[DFT-PBEsol] YPdP [P63/mmc], +2% biaxial strain in the (0001) plane: cell volume per atom = 18.6 A^3/atom